Crystal	Space group	Case	Theory	Remark	Result
CuNi5Te8	I-4m2	Zn substituting for Ni (4-fold site), 1 in 10	r2SCAN meta-GGA	-	lattice constant a 7.646 Å; lattice constant c 10.83 Å; mean distance from the doped site to its 4 nearest neighbours 2.624 Å; change in volume per atom 2.471 %
Ba<sub>3</sub>Gd<sub>4</sub>O<sub>9</sub>	No. 146	neutral Gd-site vacancy (site 3 of 4), vs. pure elements, 32 atoms/cell	r2SCAN meta-GGA	doubtful	defect formation energy 12.29 eV
cubic pyrochlore calcium pyrotantalate	-	Si atom occupying an O lattice site (next to 4 Ca), on 1 of 28 sublattice sites	r²SCAN+rVV10	-	net spin moment of the cell 2 μB; largest spin moment on one atom 0.861 μB
RhPt	I41/amd	(110) surface, 6.8 Å film	HSE12s	doubtful: it includes the strain energy of another functional's geometry	surface energy 2.12 J/m2
MgZrTiO<sub>5</sub>	No. 36	N atom occupying an O lattice site (site 5 of 5), 10% N substitution	MGGAC	-	net spin moment of the cell 1.002 μB; largest spin moment on one atom 0.592 μB
MgIn<sub>6</sub>Sn<sub>2</sub>	No. 164	(0001) surface plane, 9.9 Å thick film	DFT-LDA	doubtful	density of states within about 0.2 eV of the Fermi level 0.607 states/eV per atom
Ir<sub>3</sub>Pt	No. 123	-	DFT (PBEsol)	-	volume 14.3 Å³/atom
CaLaY<sub>2</sub>Ru	No. 123	neutral antisite Ca on the La sublattice, vs. pure elements, 30 atoms/cell	BEEF-vdW	doubtful: it includes the strain energy of another functional's geometry	defect formation energy 0.14 eV
CaPtGe	P31m	As substituting for Ge, 1 in 9	r2SCAN meta-GGA	-	substitution energy -0.25 eV
La<sub>2</sub>Ir<sub>3</sub>ZnGe<sub>4</sub>	No. 21	neutral Ir-site vacancy (5-fold site), vs. pure elements, 30 atoms/cell	DFT (PBEsol)	-	defect formation energy 1.34 eV
CsVCl6	F-43m	(110) surface, 14.2 Å film	HSE06 hybrid DFT	-	calculated smallest direct gap 2.079 eV
Nb<sub>2</sub>Pd<sub>9</sub>Bi	No. 123	neutral Pd-site vacancy (site 4 of 4), 24-atom simulation cell	vdW-DF3-opt2	-	density of states within about 0.4 eV of the Fermi level 0.746 states/eV per atom
zirconium disilicide (ZrSi<sub>2</sub>)	No. 15	Ni atom occupying a Si lattice site (next to 2 Si and 6 Zr), on 1 of 20 sublattice sites	PBEsol+DMFT	-	largest lasting moment of a d shell in the paramagnet 0.068 μB; largest instantaneous moment of a d shell 0.984 μB
ordered W<sub>0.6</sub>Mo<sub>0.4</sub>	No. 166	(0001) surface plane, 4.5 Å thick film	WC	doubtful: it includes the strain energy of another functional's geometry	surface energy 3.84 J/m2
Mo<sub>3</sub>SnS<sub>6</sub>Se<sub>2</sub>	No. 156	-	SG4	-	density of states within about 0.4 eV of the Fermi level 0.075 states/eV per atom
ordered Hf<sub>2.5</sub>Zr<sub>0.5</sub>C<sub>2</sub>N	No. 156	-	HSEsol	-	density of states within about 0.4 eV of the Fermi level 0.137 states/eV per atom
Y3Ag4InS8	C2/m	-	DFT (PBEsol)	-	lattice constant a 13.83 Å; lattice constant b 7.969 Å; lattice constant c 8.793 Å
MnPd2In	Fm-3m	(110) surface, 6.7 Å film	r2SCAN meta-GGA	-	net moment 1.15 μB/atom
ordered Mg<sub>0.4</sub>Cd<sub>0.6</sub>S	No. 119	(100) surface plane, 6.1 Å thick film	HSE06 hybrid DFT	-	electron affinity 3.41 eV
Ta2PdSe6	C2/m	Bi substituting for Se (site 2 of 3), 1 in 18	rev-vdW-DF2	doubtful: it includes the strain energy of another functional's geometry	substitution energy 1.98 eV
Y2Pt2Bi	P4/mbm	La substituting for Y, 1 in 12	optB88-vdW	-	density of states within about 0.4 eV of the Fermi level 0.441 states/eV per atom
Ca<sub>2</sub>Pt<sub>4</sub>AuSn<sub>3</sub>	No. 115	neutral antisite Ca on the Sn sublattice (5-fold site), 30-atom simulation cell	DFT (PBEsol)	-	density of states within about 0.4 eV of the Fermi level 0.406 states/eV per atom
SnGe<sub>3</sub>RuP<sub>4</sub>	No. 1	-	DFT (PBEsol)	-	volume 18.8 Å³/atom
V<sub>4</sub>SnC<sub>2</sub>Se	No. 187	-	DFT (PBEsol)	-	density of states within about 0.2 eV of the Fermi level 0.729 states/eV per atom; shear modulus (Hill average) 94.50 GPa; Young's modulus (Hill average) 240.5 GPa; elastic constant C11 287.6 GPa; elastic constant C12 87.71 GPa; elastic constant C13 136.1 GPa
In<sub>4</sub>N<sub>3</sub>P	No. 6	As atom occupying a N lattice site (site 2 of 3), on 1 of 12 sublattice sites	r²SCAN+D3(BJ)-ATM	-	substitution energy 0.41 eV
In<sub>7</sub>P<sub>2</sub>As<sub>2</sub>Sb<sub>3</sub>	No. 8	C atom occupying an As lattice site (site 2 of 2), on 1 of 6 sublattice sites	MACE-MPA-0 (machine-learned potential)	-	substitution energy 3.22 eV
Li<sub>4</sub>CaSb<sub>2</sub>	No. 166	-	HSE06 hybrid DFT	-	calculated band gap 1.21 eV
SrPd<sub>2</sub>ZnAl	No. 119	(100) surface plane, 8.3 Å thick film	DFT (PBEsol)	-	density of states within about 0.2 eV of the Fermi level 0.495 states/eV per atom
RbMgCrF<sub>6</sub>	No. 149	(11-20) surface plane, 10.5 Å thick film	r²SCAN+rVV10	-	net moment 0.33 μB/atom
In<sub>3</sub>Ga<sub>4</sub>P<sub>5</sub>As<sub>2</sub>	No. 8	neutral antisite P on the As sublattice (next to 1 Ga and 3 In), 42-atom simulation cell	DFT-LDA	-	calculated widest gap near the Fermi level 0.382 eV; calculated gap between filled and empty levels 0.382 eV
ordered Hf<sub>3</sub>In<sub>0.5</sub>Al<sub>0.5</sub>	No. 123	neutral Hf-site vacancy (next to 8 Hf and 4 In), vs. pure elements, 32 atoms/cell	r²SCAN+SOC	doubtful: it includes the strain energy of another functional's geometry	defect formation energy 2.08 eV
VAu<sub>3</sub>	No. 129	-	SevenNet-l3i5 (machine-learned potential)	doubtful: it relaxed to a cell whose proportions differ from the given one's by over 8%	elastic constant C44 29.89 GPa; Poisson's ratio (Hill average) 0.445